First-principles data

We ran r2SCAN on GaCuPdIr (F-43m) (5 GPa) and found that its lowest optical phonon at the zone centre (negative if imaginary) is 157.0 cm⁻¹.
When ScSeF (C2/m) is calculated with MACE-MPA-0+D3(BJ) (machine-learned potential), the lowest optical phonon at the zone centre (negative if imaginary) is 86.94 cm⁻¹.
When NbTa3Li4O12 (Im-3m) is calculated with r2SCAN, the lowest optical phonon at the zone centre (negative if imaginary) is -230.6 cm⁻¹, the mean electronic relative permittivity is 4.867, the long-wavelength refractive index (mean over directions) is 2.206 and the birefringence (extraordinary less ordinary index) is 0.000.
We ran PBEsol on Zn2AgAu3 (P4/mmm) and found that its lowest optical phonon at the zone centre (negative if imaginary) is 53.95 cm⁻¹.
When AlIn4P4As (Imm2) is calculated with PBEsol, the lowest optical phonon at the zone centre (negative if imaginary) is 46.87 cm⁻¹, the mean lattice thermal conductivity at 300 K is 20.03 W/(m K) and the mean lattice thermal conductivity at 300 K with a single isotope of each element is 20.07 W/(m K).
We ran PBEsol on Ta2Ba3O8 (R-3m) and found that its lowest optical phonon at the zone centre (negative if imaginary) is -61.27 cm⁻¹, its mean electronic relative permittivity is 3.777, its long-wavelength refractive index (mean over directions) is 1.943 and its birefringence (extraordinary less ordinary index) is 0.035.
When YPdP (P63/mmc) (+3% biaxial strain in the (0001) plane) is calculated with r2SCAN, the lowest optical phonon at the zone centre (negative if imaginary) is 18.37 cm⁻¹.
We ran MACE-MPA-0 (machine-learned potential) on Zr2MoAu (P4/mmm) and found that its lowest optical phonon at the zone centre (negative if imaginary) is 89.32 cm⁻¹.
When CuPtNb (P-6m2) is calculated with HSE06, the lowest optical phonon at the zone centre (negative if imaginary) is 61.82 cm⁻¹.
We ran rVV10 on Ag2TeF6 (R-3) and found that its lowest optical phonon at the zone centre (negative if imaginary) is -111.8 cm⁻¹.
When In2Te (R-3m) (8 GPa) is calculated with PBEsol, the lowest optical phonon at the zone centre (negative if imaginary) is 60.07 cm⁻¹.
When SiBr2Cl (C2/m) is calculated with LDA, the lowest optical phonon at the zone centre (negative if imaginary) is 36.25 cm⁻¹.
We ran PBEsol on RhHfP (P-62m) and found that its lowest optical phonon at the zone centre (negative if imaginary) is 93.35 cm⁻¹.
When MgNa2SiTe4 (I-42m) is calculated with vdW-DF2, the lowest optical phonon at the zone centre (negative if imaginary) is 64.19 cm⁻¹.
When SnSi3 (P-4m2) is calculated with PBEsol, the lowest optical phonon at the zone centre (negative if imaginary) is 91.38 cm⁻¹, the mean lattice thermal conductivity at 300 K is 49.66 W/(m K), the lattice thermal conductivity across the c axis at 300 K is 54.72 W/(m K) and the mean lattice thermal conductivity at 300 K with a single isotope of each element is 55.26 W/(m K).
When B2 MnNi (Pm-3m) (-1.6% uniaxial strain parallel to [110]) is calculated with HSE06, the lowest optical phonon at the zone centre (negative if imaginary) is 250.3 cm⁻¹.